DFT results

Calculations on RuSbAs [P2/m, #10] with HSE06 yield a calculated band gap of 0.3 eV. Calculations on Rb3NaSe2 [Ibam] with r²SCAN+rVV10 yield a calculated least direct gap of 2.27 eV. Calculations on Rh2PdSn2 [P4/mbm, #127] with r²SCAN yield an energy of formation of -0.4 eV/atom. Calculations on Li2Ni3RhO8 [C2/m, #12] with HSE06 yield a sizes of the largest moments within atomic spheres (Ni) of 1.61 μB and a sizes of the largest moments within atomic spheres (Rh) of 0.52 μB. With r²SCAN, we obtain for Ba3ScIrO6 [R-3c, #167] a shear modulus of 55.5 GPa, a Young's modulus of 144 GPa, a Poisson ratio of 0.29, a density of 7.28 g/cm³, a hydrostatic bulk modulus of 116 GPa and a universal anisotropy index of 0.31. Calculations on Cs2GdYS4 [P-3m1, #164] with r²SCAN+rVV10 yield an electron density of states mass of 0.98 m_e, an effective density of conduction states at 300 K of 2.5e+19 per cm³, a distance to the next conduction band of its spin of 0.03 eV, a hole mass of 1.5 m_e, a hole density of states mass of 3.4 m_e and an effective density of valence states at 300 K of 1.6e+20 per cm³. Calculations on SbP2O7 [P21/c, #14] with r²SCAN yield a distance to the next valence band of 0.00 eV. Calculations on MgAg2Au5 [I4/mmm, #139] with r²SCAN yield a calculated band gap of 0.0 eV.